Simulation summary

crystal, symmetry, case, functional, calculated minimum direct energy gap [eV]
Ge5Si, P21, "(001) surface, 11.8 Å film, hydrogen-capped", DFT-HSE06, 1.589